Simulation summary

β-Si3N4 (space group P63/m), zinc dopant on a silicon site, charge 0, spin 1, about Cs symmetry, nucleus: N with 2 Si at 1.66 to 1.67 Å and 1 Zn at 1.89 Å, 3.17 Å from the atom with the most spin, mean of 2 alike; PBEsol on HSE06 geometries; a_iso(¹⁴N) 1.40 MHz; axial part b of the ¹⁴N hyperfine interaction (A∥ = a_iso + 2b) 1.38 MHz; ¹⁴N quadrupole coupling constant e²qQ/h -1.28 MHz; net unpaired spin inside the atomic Voronoi polyhedron 0.076 electrons
wurtzite AlN (space group P63mc), C on N's site next to interstitial H, charge +1, spin 1/2, about Cs symmetry, nucleus: N with 4 Al at 1.85 to 1.92 Å, 3.09 Å from the atom with the most spin, mean of 2 alike; PBEsol on HSE06 geometries; a_iso(¹⁴N) 2.29 MHz; axial part b of the ¹⁴N hyperfine interaction (A∥ = a_iso + 2b) 2.75 MHz; ¹⁴N quadrupole coupling constant e²qQ/h 0.33 MHz; net unpaired spin inside the atomic Voronoi polyhedron 0.052 electrons
sinoite (Si2N2O), zinc dopant on a silicon site, charge -1, spin 1/2, about C1 symmetry, nucleus: N with 2 Si at 1.73 Å and 1 Zn at 2.03 Å, with the most spin; DD-PBE0 on HSE06 geometries; a_iso(¹⁴N) 26.8 MHz; axial part b of the ¹⁴N hyperfine interaction (A∥ = a_iso + 2b) 38.3 MHz; ¹⁴N quadrupole coupling constant e²qQ/h 5.15 MHz; net unpaired spin inside the atomic Voronoi polyhedron 0.820 electrons
wurtzite GaN, fluorine in an interstitial position, charge 0, spin 1/2, about Cs symmetry, nucleus: N with 3 Ga at 1.88 to 1.95 Å and 1 F at 2.14 Å, with the most spin; r2SCAN on HSE06 geometries (remark: this charge is never the stable one; in a test radical the isotropic part was over 25% off the all-electron value); a_iso(¹⁴N) 58.1 MHz; axial part b of the ¹⁴N hyperfine interaction (A∥ = a_iso + 2b) 38.8 MHz
C (space group Fd-3m), N on C's site next to a vacancy of C, charge -1, spin 1, about C3v symmetry, nucleus: N with 3 C at 1.47 Å, part of the defect, 2.74 Å from the atom with the most spin; PBEsol on HSE06 geometries; a_iso(¹⁴N) -2.04 MHz; axial part b of the ¹⁴N hyperfine interaction (A∥ = a_iso + 2b) 0.10 MHz; ¹⁴N quadrupole coupling constant e²qQ/h -6.91 MHz; net unpaired spin inside the atomic Voronoi polyhedron 0.012 electrons
BN (space group F-43m), interstitial H, charge 0, spin 1/2, about C3v symmetry, nucleus: N with 4 B at 1.51 to 1.57 Å, 1.51 Å from the atom with the most spin, mean of 3 alike; PBEsol on HSE06 geometries; a_iso(¹⁴N) -3.52 MHz; axial part b of the ¹⁴N hyperfine interaction (A∥ = a_iso + 2b) 1.32 MHz; ¹⁴N quadrupole coupling constant e²qQ/h 0.72 MHz; net unpaired spin inside the atomic Voronoi polyhedron 0.018 electrons
bixbyite In2O3 (space group Ia-3), Ge on In's site next to N on O's site, charge +1, spin 1/2, on the In site with 6 O at a mean 2.18 Å, about C1 symmetry, nucleus: N with 1 Ge at 1.96 Å and 3 In at 2.21 to 2.50 Å, part of the defect and with the most spin; DD-PBE0 on HSE06 geometries (remark: this charge is never the stable one); a_iso(¹⁴N) 25.1 MHz; axial part b of the ¹⁴N hyperfine interaction (A∥ = a_iso + 2b) 37.1 MHz; ¹⁴N quadrupole coupling constant e²qQ/h 4.79 MHz; net unpaired spin inside the atomic Voronoi polyhedron 0.829 electrons
ZnGaInO4 (space group P2/m), zinc vacancy neighboring a nitrogen dopant on an oxygen site, Ga and Zn ordered in rows, charge -2, spin 1/2, on the O site with 2 Ga and 2 Zn at a mean 2.03 Å, about Cs symmetry, nucleus: N with 2 Ga at 1.90 Å and 1 Zn at 1.95 Å, part of the defect and with the most spin; r2SCAN on HSE06 geometries (remark: in a test radical the isotropic part was over 25% off the all-electron value); a_iso(¹⁴N) 65.0 MHz; axial part b of the ¹⁴N hyperfine interaction (A∥ = a_iso + 2b) 41.5 MHz